DFT results

[ωB97M-V/SMD//B3LYP-D4] first intermediate in the aqueous cleavage of the Sb-O bond of Sb(OH)2-OSb(OH)2 (a cluster model of the native oxide of a III-V compound of Sb) by HF with H3O⁺, 3 further explicit waters, etchant at 1 mol/L, its parts already together, associative path; at this point: adduct: WBI(Sb–O_leaving) = 0.67, q_IAO(central Sb) = 1.66 e, IAO atomic charge on the departing O atom = -0.96 e, Sb–F Wiberg index for the newly created bond = 0.39
[ωB97M-V/SMD//B3LYP-D4] first intermediate in the aqueous cleavage of the Sb-O bond of Sb(OH)2-OSb(OH)2 (a cluster model of the native oxide of a III-V compound of Sb) by F⁻, 3 further explicit waters, etchant at 1 mol/L, associative path; at this point: adduct: WBI(Sb–O_leaving) = 0.69, q_IAO(central Sb) = 1.59 e, IAO atomic charge on the departing O atom = -0.99 e, Sb–F Wiberg index for the newly created bond = 0.24